DFT results

- Ga7P4As2Sb (R3m): r2SCAN meta-GGA lattice constant a 3.965 Å, lattice constant c 68.14 Å
- NaCl-type tin selenide, Ru at the Sn position (Ru$_{\mathrm{Sn}}$), 1 out of 16: r2SCAN meta-GGA lattice constant a 6.011 Å, mean distance from the doped site to its 6 nearest neighbours 2.647 Å, change in volume per atom -0.547 %